crystal; case; theory; q_IAO(Ta) [e]; intrinsic atomic orbital charge on the salicylate ligand [e]; mean partial charge per coordinated hydroxide in the intrinsic atomic orbital basis [e]; q_IAO(O_oxo) [e]; q_IAO(H2O ligand) [e]; IAO partial charge of the most positively charged hydrogen atom [e]
aqueous [TaO(C7H4O3)(OH)2(H2O)]⁻; "distorted octahedral, singlet, ligand bound by 1 carboxyl O and 1 phenolic O; ligand, in any protonation state: salicylate"; ωB97M-V/SMD//B3LYP-D4 with no outer waters; 1.87; -1.23; -0.47; -0.82; 0.12; 0.429